DFT results

| Formula | Space group | Case | Theory | Remark | Result |
|---|---|---|---|---|---|
| GaCoZr₄ | P4/mcc | - | r²SCAN+SOC | - | DOS near EF (about ±0.4 eV) 1.188 states/eV per atom |
| ZrHf₃S₇Te | Pm | neutral antisite Zr on the Hf sublattice (Zr_Hf) (next to 4 S), periodic cell with 24 atoms | MGGAC | doubtful: the average over energy may be far from the value at the Fermi level itself, and can even change the other way | DOS near EF (about ±0.4 eV) 0.097 states/eV per atom |
| HfZrTi2N4 | R-3m | O substituting for N (next to 3 Hf and 3 Ti), 6.25% O | r2SCAN | - | DOS near EF (about ±0.4 eV) 0.378 states/eV per atom |
| Zn₃AuPd₂ | P4/mmm | neutral antisite Zn on the Pd sublattice (Zn_Pd), periodic cell with 24 atoms | HSE06 | - | DOS near EF (about ±0.4 eV) 0.279 states/eV per atom |
| Ga₇CdMg | Imm2 | - | PBEsol | - | DOS near EF (about ±0.4 eV) 0.366 states/eV per atom; highest Gamma-point phonon wavenumber of the calculated cell 213.2 cm⁻¹; mixing energy relative to MgCd₈ and MgGa₈ in the I4/mmm structure 10.94 meV atom⁻¹ |
| ZnRh₃ | R-3m | - | r²SCAN+SOC | - | DOS near EF (about ±0.4 eV) 1.079 states/eV per atom |
| Mg₃SiO | Imma | - | PBEsol | - | DOS near EF (about ±0.4 eV) 0.114 states/eV per atom |
| Cu₅Mo | P2/m | - | r2SCAN | - | DOS near EF (about ±0.4 eV) 0.517 states/eV per atom |
| NbTaZr₂Te₈ | P-3m1 | Se-for-Te substitution (Se_Te) (site 1 of 4), sublattice concentration 1/24 | TASK | - | DOS near EF (about ±0.4 eV) 0.412 states/eV per atom |
| IrSc₆Te₂ | P31m | Cl-for-Te substitution (Cl_Te), sublattice concentration 1/12 | PBEsol | - | DOS near EF (about ±0.4 eV) 0.991 states/eV per atom |
| TiZr₂CN₂ | P3m1 | - | rSCAN | - | DOS near EF (about ±0.4 eV) 0.303 states/eV per atom |
| In₅TaTi₆ | Cmmm | Sn-for-In substitution (Sn_In) (site 1 of 3), doped with 20% tin | PBEsol+SOC | - | DOS near EF (about ±0.4 eV) 0.959 states/eV per atom |
| AlTa₄B₁₀ | P6/mmm | Ti-for-Ta substitution (Ti_Ta) (site 1 of 2), doped with 6.25% titanium | r²SCAN+SOC | - | DOS near EF (about ±0.4 eV) 0.239 states/eV per atom |
| CaYIn6 | P4/mmm | Sr substituting for Y, 1 in 4 | PBEsol | - | DOS near EF (about ±0.4 eV) 0.472 states/eV per atom |
| CoNi2CuPt | C2 | - | PBEsol | - | DOS near EF (about ±0.4 eV) 1.210 states/eV per atom; spin polarisation in the vicinity of the Fermi level -52.40 %; maximum site-projected spin moment 1.753 μB; mixing energy relative to CoNi₂Cu₂ and CoNi₂Pt₂ in the Imm2 structure -13.16 meV atom⁻¹ |
| TaS₂ | R-3m | Br-for-S substitution (Br_S) (site 2 of 2), sublattice concentration 1/16 | rVV10 | - | DOS near EF (about ±0.4 eV) 0.498 states/eV per atom |
| PdIr₂Si₂ | P4/mbm | neutral vacancy on the Pd sublattice (V_Pd), periodic cell with 40 atoms | r²SCAN+SOC | - | DOS near EF (about ±0.4 eV) 0.313 states/eV per atom |
| AuNi₄Ti | F-43m | neutral antisite Ni on the Ti sublattice (Ni_Ti), periodic cell with 24 atoms | HSE06 | - | DOS near EF (about ±0.4 eV) 0.410 states/eV per atom; spin polarisation in the vicinity of the Fermi level -22.63 %; total spin magnetic moment of the cell 7.295 μB; maximum site-projected spin moment 1.066 μB |
| antiperovskite Co₃MgC | Pm-3m | Cu-for-Mg substitution (Cu_Mg), doped with 7.14% copper | MGGAC | - | DOS near EF (about ±0.4 eV) 0.508 states/eV per atom; spin polarisation in the vicinity of the Fermi level -38.55 %; total spin magnetic moment of the cell 58.45 μB; maximum site-projected spin moment 1.588 μB |
| rhombohedral CuLaO₃ | - | Sc-for-La substitution (Sc_La), sublattice concentration 1/8 | MS1 | - | DOS near EF (about ±0.4 eV) 0.246 states/eV per atom |
| Ba2GaBi5 | I4mm | Al substituting for Ga, 1 in 4 | PBEsol | doubtful | DOS near EF (about ±0.4 eV) 0.510 states/eV per atom |
| Ti₃HfC₂N₂ | R-3m | neutral O interstitial (Oᵢ), periodic cell with 32 atoms | HSE06 | - | DOS near EF (about ±0.4 eV) 0.241 states/eV per atom |
| TiCrCo2 | P4/mmm | neutral Cr vacancy, 32-atom cell | PBEsol | - | DOS near EF (about ±0.4 eV) 0.795 states/eV per atom; spin polarisation in the vicinity of the Fermi level 53.03 %; total spin magnetic moment of the cell 26.71 μB; maximum site-projected spin moment 2.085 μB |
| AlMn₂B₂ | P4/mbm | Ti-for-Mn substitution (Ti_Mn), sublattice concentration 1/12 | PBEsol | - | DOS near EF (about ±0.4 eV) 0.510 states/eV per atom; spin polarisation in the vicinity of the Fermi level 26.17 %; total spin magnetic moment of the cell 4.527 μB; maximum site-projected spin moment 0.645 μB |
| infinite-layer CuCaO₂ | - | W-for-Ca substitution (W_Ca), doped with 25% tungsten | r2SCAN | - | DOS near EF (about ±0.4 eV) 0.417 states/eV per atom |
| VTi₂ZrSi₈ | Amm2 | - | r²SCAN+rVV10+SOC | - | DOS near EF (about ±0.4 eV) 0.363 states/eV per atom |
| Al₈Mo₃ | C2/m | Zn-for-Al substitution (Zn_Al) (site 4 of 4), sublattice concentration 1/24 | LDA | - | DOS near EF (about ±0.4 eV) 0.311 states/eV per atom |
| Ca4RhAu3 | R-3m | neutral Rh-on-Au antisite (14-fold site), 32-atom cell | HSE06 | - | DOS near EF (about ±0.4 eV) 0.360 states/eV per atom |
| LaPd2Al3 | P6/mmm | - | BLYP | - | DOS near EF (about ±0.4 eV) 0.474 states/eV per atom |
| C15 Pt₂Pu | - | - | HSE06 | - | DOS near EF (about ±0.4 eV) 0.834 states/eV per atom; spin polarisation in the vicinity of the Fermi level 55.02 %; maximum site-projected spin moment 5.067 μB |
| La₂Ca₃BaN₄ | Pm | - | rev-vdW-DF2 | - | DOS near EF (about ±0.4 eV) 0.270 states/eV per atom; mixing energy relative to Ca₂LaN₂ and Ba₂LaN₂ in the R-3m structure 11.47 meV atom⁻¹ |
| HfTaAg | P4/nmm | Mo substituting for Ta, 1 in 8 | PBEsol | - | DOS near EF (about ±0.4 eV) 0.772 states/eV per atom |